Computed values

With MACE-MPA-0 (machine-learned potential), we obtain for LaYAl2O6 [R32] a lowest zone-centre optic mode frequency (negative when imaginary) of -76.41 cm^-1.